Simulation summary

- Ag2CO3 [P21/m], +0.75% uniaxial strain along [100]: BEEF-vdW electron effective mass 0.70 m₀
- CdSnAsSb [Cc, monoclinic]: DFT-r2SCAN a 8.999 angstrom, b 8.999 angstrom, c-axis lattice parameter 7.639 angstrom, density ρ 5.629 g/cm³, ⟨d$_{NN}$⟩ 2.692 angstrom, β (conventional cell) 125.3 °
- Co$_{2}$InGe [Fm$\bar{3}$m, cubic]: DFT-r2SCAN average DOS within approximately ±0.2 eV of the Fermi level 0.378 states/eV per atom, average band velocity magnitude at E$_{F}$ 5.646 10⁵ m/s, DOS spin polarization near E$_{F}$ -5.34 %, G$_{VRH}$ 11.77 GPa, Hill-averaged Young's modulus 34.41 GPa, elastic stiffness coefficient c$_{11}$ 219.7 GPa
- CsNa$_{2}$BiSe$_{4}$ [I$\bar{4}$2m, tetragonal]: RS-DDH computed E$_{g}$ (direct) 1.812 eV